Simulation summary

DD-PBE0 on HSE06 geometries run on β-trisilicon tetranitride in P6_3/m, Cr replacing Si, charge -2, spin 2, about Cs symmetry, nucleus: Si with 4 N at 1.66 to 1.75 Å, 3.01 Å from the atom with the most spin, mean of 2 alike finished: spin density integrated over the atom's Voronoi cell = 0.011 electrons
ωB97M-V//r2SCAN+rVV10 run on OH-terminated amorphous SiO2 (4.1 OH nm⁻²), reaction O-H* + HfCp(NMe2)3 → O-Hf(C5H5)(NMe2)2* + HNMe2 (HfCp(NMe2)3 = (cyclopentadienyl)tris(dimethylamido)hafnium) at a full inhibitor layer of acetic acid (bound by AcOH + OH* → C2H3O2* + H2O; 3.4 per nm²), in-plane cell area 1.45 nm² (remark: not checked against measurements; an unconfirmed saddle; one patch of a glass that a learned potential made; the slab has a lower form) finished: apparent activation energy relative to the separated reactants = -0.49 eV, surface reaction barrier starting from the adsorbed state = 0.37 eV, increase in TS energy caused by the inhibitor, relative to the uninhibited surface, each at its best site = 1.22 eV
transition-state theory on r2SCAN+rVV10 run on OH-terminated amorphous HfO2 (6.7 OH nm⁻²), reaction O-[C3H9Si]* + MoO2Cl2 → O-MoOCl2(O[C3H9Si])* at a full inhibitor layer of (dimethylamino)trimethylsilane (bound by SiMe3(NMe2) + H* → SiC3H9* + C2H7N; 2.5 per nm²), cell footprint 1.19 nm², gas pressure set to 10 Pa (remark: not checked against measurements; an unconfirmed saddle; one patch of a glass that a learned potential made; with estimated vibrations) finished: log10 of the forward prefactor in s⁻¹ at 400 °C, with the adsorbed state as the initial state = 13.2, decadic logarithm of the rate coefficient in s⁻¹ for reaction out of the adsorbed state at 400 °C = 1.9
ωB97M-V//ωB97X-D3(BJ) run on gas-phase dissociation SbH2(NEtMe)⁺ → SbH2 + NEtMe⁺ (rearranged) (remark: not checked against measurements; the ion is at best metastable) finished: fragmentation energy at 0 K = -0.32 eV
CCSD(T)//ωB97X-D3(BJ) run on gaseous PMe3, name: trimethylphosphine (remark: not checked against measurements) finished: adiabatic IE = 7.85 eV
LAK on r2SCAN geometries run on niobium-doped R3m InGaZnO4 with a dopant concentration of 3.1×10²¹ cm⁻³ (25% of the zinc sites), crystalline, Ga and Zn in distinct layers, ordered neutral dopants, lattice constants fixed at pristine r2SCAN values, SOC neglected (remark: not checked against measurements) finished: Fermi level position above the CBM = 1.898 eV
r2SCAN+rVV10 run on ML GeSe (structure type: SnS), in a form with the polar displacement turned along the zigzag axis, on the polar form's lattice (remark: not checked against measurements; the gap closes away from the polar form, so it's sensitive to the k-mesh) finished: total energy with respect to the polar structure = 537.93 meV per 4-atom cell
LAK on r2SCAN geometries run on amorphous In-Zn-O with In:Zn = 1:3, O atom (bonded to 4 Zn; 3.68 Å from the defect) at interstitial H (charge -1; as a hydroxyl; nearest metals Zn at 2.4 Å, Zn at 2.5 Å, Zn at 2.6 Å, Zn at 2.6 Å and Zn at 2.7 Å) (remark: such values missed their lab check; a learned potential made the glass; it may ionize in a larger cell; metals trap two of the electrons, and in HSE06 such forms are almost never as stable as charge +1) finished: ¹⁷O quadrupole coupling constant (C_Q) = 3.12 MHz
r2SCAN+rVV10//rev-vdW-DF2 run on reaction AlH(N(CH3)2)2* → AlH(N(CH3)2)* + N(CH3)2* on Al-terminated Al3Ti(110) (remark: this method puts whole depositions too far uphill) finished: surface reaction energy ΔE, each adsorbate in its own cell = 0.26 eV
scalar-relativistic r2SCAN run on neutral Rb atom interacting with a neutral Mo atom in vacuum, unrestricted formalism, lowest electronic state obtained finished: Nα − Nβ at R = 0.3 Å = 1, Nα − Nβ at R = 0.4 Å = 1, Nα − Nβ at R = 0.45 Å = 1, Nα − Nβ at R = 0.5 Å = 1, Nα − Nβ at R = 0.6 Å = 1, Nα − Nβ at R = 0.7 Å = 1
a collision-limit estimate on ωB97M(2)//PBE0-D3(BJ) run on gas-phase reaction Co(CO)2(NO)(py) → Co(CO)(NO)(py) + CO, py: pyridine (remark: not checked against measurements; the functionals disagree widely) finished: log10 of an upper bound on the high-pressure rate constant in s⁻¹ at 200 °C = -2.1, log10 of an upper bound on the high-pressure rate constant in s⁻¹ at 300 °C = 1.5, log10 of an upper bound on the high-pressure rate constant in s⁻¹ at 400 °C = 3.9
r2SCAN+rVV10 run on pristine Ru(0001), C atom (in C5O5W; bonded to O and W; one of 3 alike) of reacted W(CO)6 (split into C5O5W (on Ru) and CO (on Ru)), coverage 0.99 × 10¹⁴ cm⁻² (remark: other products may be lower) finished: C-O bond distance = 1.15 Å, C-W bond distance = 2.02 Å, height h above the top non-H atom of the adsorbate-free slab = 3.2 Å